compound	symmetry	theory	result
orthorhombic HfCdCu2Se4	Fmm2, #42	GW (G₀W₀@r2SCAN)	theoretical electronic band gap 1.54 eV
tetragonal Fe2Ba2OSe2F2	I4/mmm, #139	PBEsol	ΔH_f -1.99 eV atom⁻¹